When the (010) facet of RbBeCl3 in Cmc21 (6.9 Å thick film) is calculated with WC, the calculated direct band gap is 5.282 eV.
When the (110) surface of NiAu in P4/nmm (8.0 Å film) is calculated with GGA-PBEsol, the total magnetic moment per atom is 0.3 μB per atom.
When BaCaAl4Se4Te4 in C222 is calculated with GGA-PBEsol, the electron band mass is 0.39 m_e.
We ran PBEsol+DMFT on neutral interstitial Ga (Ga_i) in Cr3GaTiSe8 in R3m (26-atom supercell) and found that its highest long-lived on-site d-electron moment in the paramagnetic (PM) phase is 3.404 μB and its maximum instantaneous local moment of a d shell is 3.604 μB.
When W substituting for Ti (site 3 of 3) in Ti5Pd in Cmmm (2.22% W) is calculated with LDA, the electronic DOS in a window of about ±0.4 eV centered on the Fermi energy is 1.453 states/eV per atom.
We ran HSE on Sb at the Te position (Sb_Te) (site 1 of 3) in ordered PbSe0.375Te0.625 in P2/m (on 1 of 10 sublattice sites) (remark: doubtful) and found that its ΔE_sub is 1.5 eV.
We ran r²SCAN on Pb at the Mo position (Pb_Mo) in TaMo2 in I4/mmm (on 1 of 18 sublattice sites) and found that its electronic DOS in a window of about ±0.4 eV centered on the Fermi energy is 0.563 states/eV per atom.
We ran GGA-PBEsol on Na3Ba3Sb2Bi in P-62m and found that its orientationally averaged effective hole mass (harmonic average) is 0.212 m_e.
When Al substituting for Si (next to 3 C and 1 Ge) in SnSi3C2Ge2 in P3m1 (1 in 12) is calculated with AM05, the electronic DOS in a window of about ±0.4 eV centered on the Fermi energy is 0.082 states/eV per atom.
We ran r²SCAN on Ge substituting for Sb in La3Sb in Pm-3m (1 in 8) and found that its ΔE_sub is 1.1 eV.
When the (100) facet of SrCuNiF6 in C2 (10.8 Å thick film) is calculated with HLE16, the total magnetic moment per atom is 0.3 μB per atom.
We ran OFR2 on a neutral Ti vacancy (V_Ti) (next to 5 C and 1 N) in TiNbCN in P4mm (32-atom supercell, elemental reference states) (remark: doubtful: it includes the strain energy of another functional's geometry) and found that its defect formation energy is 4.7 eV.
We ran r²SCAN on the (10-10) surface of GaAl5 in P-3m1 (4.9 Å film) and found that its mean NN distance is 2.686 Å, its slab thickness between the outermost nuclei is 4.595 Å and its minimum nearest-neighbour distance is 2.626 Å.
We ran r²SCAN on In at the Al position (In_Al) (14-fold site) in ScTiNi4Al2 in P4/mmm (on 1 of 8 sublattice sites) and found that its ΔE_sub is 0.6 eV.
We ran PBEsol+D3(BJ) on the (010) facet of Li3SbO4 in P2/c (12.2 Å thick film) and found that its calculated direct band gap is 2.154 eV.
We ran GGA-PBEsol on Pt at the Ni position (Pt_Ni) in HfZrNi2Ge4 in P4mm (on 1 of 8 sublattice sites) and found that its ΔE_sub is -0.1 eV.
When a neutral Zr vacancy (V_Zr) (12-fold site) in Zr6GaBi2 in P-62m (27-atom supercell, elemental reference states) is calculated with r2SCAN+SOC (remark: doubtful: it includes the strain energy of another functional's geometry), the defect formation energy is 2.6 eV.
We ran r²SCAN on the (110) facet of Ir2Co3 in I4/mmm (3.7 Å thick film) (remark: doubtful) and found that its surface energy is 2.7 J m⁻².
When the (11-20) facet of CoNiCu4 in P3m1 (5.0 Å thick film) is calculated with HSE, the electron work function is 4.3 eV.
We ran HSE on a neutral Zn vacancy in V2ZnN in R-3m (28-atom cell) and found that its electronic DOS in a window of about ±0.4 eV centered on the Fermi energy is 0.408 states/eV per atom.
When a two-dimensional structure of ordered MoSe1.5Te0.5 in C2/m (thickness 1 layer) is calculated with rVV10, the cleavage energy Ecl is 0.5 J m⁻².
We ran r²SCAN on neutral Ni on the Al site (Ni_Al) (site 1 of 6) in Ta2NbNi3Al6 in Cm (36-atom supercell) and found that its electronic DOS in a window of about ±0.4 eV centered on the Fermi energy is 0.622 states/eV per atom.
We ran N12 on In at the Ti position (In_Ti) in Ti2GaN in P63/mmc (on 1 of 16 sublattice sites) and found that its electronic DOS in a window of about ±0.4 eV centered on the Fermi energy is 0.475 states/eV per atom.
We ran HSE06+D3(BJ) on Ta2PdS6 in C2/m and found that its formation energy from the elements is -1.1 eV atom⁻¹.